Computed values

Compound; Symmetry; Case; Theory; Share of the equilibrium shape on {110} [%]
PtBa3O4; No. 139; face: (1 1 0); r²SCAN+rVV10; 4